We ran r²SCAN on rhombohedral perovskite barium cerate and found that its formation energy is -3.4 eV per atom. In the lab, BaCeO3 (perovskite, Pnma) shows a formation enthalpy of -1688.6 kJ/mol (powder, 298 K, solution calorimetry).
When Ta₂B (ditantalum boride) (Cmcm) is calculated with r²SCAN, the magnetic moment is 0.0 μB per atom.
We ran r²SCAN on the (101) face of Ce₂BiN₂ (I4/mmm) and found that its work function is 3.9 eV.
When the (103) face of MgAu₂ (I4/mmm) is calculated with r²SCAN, the surface energy is 1.0 J/m².